Simulation summary

Calculations on WTiS2Se2 (P-6m2) with optB88-vdW (remark: doubtful: the average over energy may be far from the value at the Fermi level itself, and can even change the other way) yield a DOS near E$_F$ (about ±0.2 eV) of 0.413 states/eV per atom.

With DFT-LDA, we obtain for A15 Zr3Sn (Pm-3n) a DOS near E$_F$ (about ±0.2 eV) of 1.396 states/eV per atom.

With MGGAC, we obtain for SnGeSe (P4/nmm, no. 129) a DOS near E$_F$ (about ±0.2 eV) of 0.279 states/eV per atom.

Calculations on MoCo2CuAl4 (R-3m) with r2SCAN-L yield a DOS near E$_F$ (about ±0.2 eV) of 0.740 states/eV per atom.

Calculations on YRh$_2$B$_2$C (I4/mmm, no. 139) with DFT (PBEsol) yield a DOS near E$_F$ (about ±0.2 eV) of 0.340 states/eV per atom.

Calculations on ScRuC$_2$ (P4/nmm, no. 129) with WC yield a DOS near E$_F$ (about ±0.2 eV) of 0.536 states/eV per atom.

With DFT-LDA, we obtain for NiGe (nickel germanide) (P2$_1$3, no. 198) a DOS near E$_F$ (about ±0.2 eV) of 0.399 states/eV per atom.

Calculations on Pb2FeMoO6 (P4/mmm) with r2SCAN meta-GGA (remark: doubtful) yield a DOS near E$_F$ (about ±0.2 eV) of 0.194 states/eV per atom, a spin polarization around the Fermi energy of -93.64 % and a maximum local spin moment of 4.028 μ_B.

Calculations on FePd8 (I4/mmm) (on the lattice of FeCo8) with r2SCAN meta-GGA yield a DOS near E$_F$ (about ±0.2 eV) of 0.672 states/eV per atom, a spin polarization around the Fermi energy of -19.79 % and a maximum local spin moment of 3.205 μ_B.

Calculations on WCu$_4$ (R-3m, no. 166) (with the lattice vectors of WPd$_4$) with HSE06 hybrid DFT yield a DOS near E$_F$ (about ±0.2 eV) of 0.415 states/eV per atom.

With HSE06 hybrid DFT, we obtain for Pt4NiCuGa2 (P4/mmm) a DOS near E$_F$ (about ±0.2 eV) of 0.316 states/eV per atom.

Calculations on Ni$_2$Co$_4$Al$_3$ (P-3m1, no. 164) (with the lattice vectors of Ti$_2$Co$_4$Al$_3$) with DFT (PBEsol) yield a DOS near E$_F$ (about ±0.2 eV) of 1.323 states/eV per atom, a spin polarization around the Fermi energy of -60.35 %, a C11 of 238.4 GPa, a C12 of 80.92 GPa, a C13 of 48.62 GPa and a C33 of 190.3 GPa.

Calculations on Mo$_3$Ru$_3$Ga$_2$ (R3m, no. 160) with optB86b-vdW yield a DOS near E$_F$ (about ±0.2 eV) of 0.498 states/eV per atom.

With r2SCAN meta-GGA, we obtain for Ni$_5$Ag$_4$ (I4/mmm, no. 139) a DOS near E$_F$ (about ±0.2 eV) of 0.946 states/eV per atom, a spin polarization around the Fermi energy of -66.70 % and a maximum local spin moment of 0.618 μ_B.

Calculations on Ni$_3$Ge (P6$_3$/mmc, no. 194) with vdW-DF-cx yield a DOS near E$_F$ (about ±0.2 eV) of 0.645 states/eV per atom.

With vdW-DF2, we obtain for FeCo4Pd2Pt3 (Pmm2) a DOS near E$_F$ (about ±0.2 eV) of 1.054 states/eV per atom, a spin polarization around the Fermi energy of -63.22 % and a maximum local spin moment of 2.815 μ_B.